Calculated properties

[SevenNet-0 (machine-learned potential)] Ni9ZnBi2 [P4/mmm], with the lattice vectors of Ni9ZnSb2: elastic stiffness coefficient c44 = 73.62 GPa, ν_VRH = 0.348, vL (polycrystal) = 4.966 km s⁻¹, S-wave velocity of the polycrystalline material = 2.400 km s⁻¹, Debye temperature from elastic constants = 347.1 K
[DFT (r2SCAN)] MnNi2Al3 [P4/mmm] (remark: not the ground state; doubtful): elastic stiffness coefficient c44 = 129.1 GPa, orbital moment of the most magnetic element = 0.015 μB, ν_VRH = 0.257, vL (polycrystal) = 6.364 km s⁻¹, S-wave velocity of the polycrystalline material = 3.638 km s⁻¹, Debye temperature from elastic constants = 519.5 K
[PET-OMat-S (machine-learned potential)] Mg4CrSTe4 [I-4] (remark: doubtful: it relaxed to a cell whose proportions differ from the given one's by over 8%): elastic stiffness coefficient c44 = 13.80 GPa, ν_VRH = 0.401, vL (polycrystal) = 3.645 km s⁻¹, S-wave velocity of the polycrystalline material = 1.479 km s⁻¹, Debye temperature from elastic constants = 158.3 K
[DFT-LDA] CaAgPb2 [P4/nmm]: elastic stiffness coefficient c44 = 13.11 GPa, ν_VRH = 0.348, vL (polycrystal) = 2.872 km s⁻¹, S-wave velocity of the polycrystalline material = 1.385 km s⁻¹, Debye temperature from elastic constants = 158.7 K
[PET-MAD-S 1.6 (machine-learned potential)] AlTiPt6 [P4/mmm]: elastic stiffness coefficient c44 = 106.5 GPa, ν_VRH = 0.293, vL (polycrystal) = 4.319 km s⁻¹, S-wave velocity of the polycrystalline material = 2.335 km s⁻¹, Debye temperature from elastic constants = 315.2 K
[DFT (r2SCAN)] CdHg4Se5 [I-4]: elastic stiffness coefficient c44 = 21.15 GPa, ν_VRH = 0.374, vL (polycrystal) = 3.057 km s⁻¹, S-wave velocity of the polycrystalline material = 1.371 km s⁻¹, Debye temperature from elastic constants = 149.0 K
[MACE-MPA-0 (machine-learned potential)] CdGa2O4 [P-42m]: elastic stiffness coefficient c44 = 34.31 GPa, ν_VRH = 0.318
[DFT (PBEsol)] Cd3HgS2Te2 [R3m]: elastic stiffness coefficient c44 = 12.12 GPa, ν_VRH = 0.364, vL (polycrystal) = 3.338 km s⁻¹, S-wave velocity of the polycrystalline material = 1.544 km s⁻¹, Debye temperature from elastic constants = 167.8 K
[MACE-MPA-0 (machine-learned potential)] RhCu [I41/amd]: elastic stiffness coefficient c44 = 87.72 GPa, ν_VRH = 0.335, vL (polycrystal) = 4.977 km s⁻¹, S-wave velocity of the polycrystalline material = 2.479 km s⁻¹, Debye temperature from elastic constants = 351.0 K
[MACE-MPA-0 (machine-learned potential)] Hf4AuCuC2 [P-6m2]: elastic stiffness coefficient c44 = 24.44 GPa, ν_VRH = 0.340, vL (polycrystal) = 3.776 km s⁻¹, S-wave velocity of the polycrystalline material = 1.861 km s⁻¹, Debye temperature from elastic constants = 246.6 K
[PET-OMat-S (machine-learned potential)] Zr2VSi2 [P4/mbm]: elastic stiffness coefficient c44 = 120.5 GPa, ν_VRH = 0.229, vL (polycrystal) = 6.894 km s⁻¹, S-wave velocity of the polycrystalline material = 4.087 km s⁻¹, Debye temperature from elastic constants = 523.2 K
[MACE-MPA-0 (machine-learned potential)] Mg4PdPt2 [R-3m]: elastic stiffness coefficient c44 = 35.26 GPa, ν_VRH = 0.301, vL (polycrystal) = 4.063 km s⁻¹, S-wave velocity of the polycrystalline material = 2.167 km s⁻¹, Debye temperature from elastic constants = 275.4 K
[SevenNet-l3i5 (machine-learned potential)] RbScSSe [R3m]: elastic stiffness coefficient c44 = 24.50 GPa, ν_VRH = 0.259, vL (polycrystal) = 4.435 km s⁻¹, S-wave velocity of the polycrystalline material = 2.530 km s⁻¹, Debye temperature from elastic constants = 282.2 K
[SevenNet-0 (machine-learned potential)] Zr6GeP2 [P-62m]: elastic stiffness coefficient c44 = 52.64 GPa, ν_VRH = 0.352, vL (polycrystal) = 5.424 km s⁻¹, S-wave velocity of the polycrystalline material = 2.593 km s⁻¹, Debye temperature from elastic constants = 323.1 K
[PET-MAD-S 1.6 (machine-learned potential)] ScRu2As2 [I4/mmm]: elastic stiffness coefficient c44 = 35.89 GPa, ν_VRH = 0.337, vL (polycrystal) = 5.210 km s⁻¹, S-wave velocity of the polycrystalline material = 2.582 km s⁻¹, Debye temperature from elastic constants = 337.5 K
[PET-MAD-S 1.6 (machine-learned potential)] SrAg6F8 [R-3]: elastic stiffness coefficient c44 = 26.68 GPa, ν_VRH = 0.415, vL (polycrystal) = 3.509 km s⁻¹, S-wave velocity of the polycrystalline material = 1.336 km s⁻¹, Debye temperature from elastic constants = 180.6 K
[SevenNet-l3i5 (machine-learned potential)] TiV5C4 [P4/m]: elastic stiffness coefficient c44 = 11.51 GPa, ν_VRH = 0.401, vL (polycrystal) = 6.656 km s⁻¹, S-wave velocity of the polycrystalline material = 2.712 km s⁻¹, Debye temperature from elastic constants = 429.2 K
[PET-OMat-S (machine-learned potential)] Co3Pd5 [P4/mmm]: elastic stiffness coefficient c44 = 95.80 GPa, ν_VRH = 0.297, vL (polycrystal) = 4.856 km s⁻¹, S-wave velocity of the polycrystalline material = 2.607 km s⁻¹, Debye temperature from elastic constants = 361.2 K
[DFT (PBEsol)] Hg2Be4Se3Te3 [P3m1]: elastic stiffness coefficient c44 = 23.82 GPa, ν_VRH = 0.301, vL (polycrystal) = 3.809 km s⁻¹, S-wave velocity of the polycrystalline material = 2.030 km s⁻¹, Debye temperature from elastic constants = 236.7 K
[SevenNet-l3i5 (machine-learned potential)] Li2NbVS4 [P-6m2]: elastic stiffness coefficient c44 = 33.19 GPa, ν_VRH = 0.260, vL (polycrystal) = 5.770 km s⁻¹, S-wave velocity of the polycrystalline material = 3.287 km s⁻¹, Debye temperature from elastic constants = 438.0 K
[SevenNet-l3i5 (machine-learned potential)] Ba2TcS4 [I4/mmm]: elastic stiffness coefficient c44 = 20.56 GPa, ν_VRH = 0.307, vL (polycrystal) = 4.262 km s⁻¹, S-wave velocity of the polycrystalline material = 2.247 km s⁻¹, Debye temperature from elastic constants = 254.8 K
[MACE-MPA-0 (machine-learned potential)] Cs3K3P2 [R-3m]: elastic stiffness coefficient c44 = 5.44 GPa, ν_VRH = 0.371
[MACE-MPA-0 (machine-learned potential)] AgCo3CuAl3 [P4mm]: elastic stiffness coefficient c44 = 82.78 GPa, ν_VRH = 0.398
[MACE-MPA-0 (machine-learned potential)] Nb2Co2GaBi [I-42d]: elastic stiffness coefficient c44 = 68.59 GPa, ν_VRH = 0.317, vL (polycrystal) = 5.380 km s⁻¹, S-wave velocity of the polycrystalline material = 2.786 km s⁻¹, Debye temperature from elastic constants = 359.1 K